Within DFT-r2SCAN, Zr3NiO in Cmcm (+1% uniaxial strain along [100]) is found to have an electronic density of states near the Fermi level (within about 0.2 eV) of 0.672 states/eV per atom, a strain energy Es of 1.079 meV per atom and a uniaxial stress (tension positive) of 2.196 GPa.
Within vdW-DF-cx, La3RuPb in Pm-3m is found to have an electronic density of states near the Fermi level (within about 0.2 eV) of 0.607 states/eV per atom.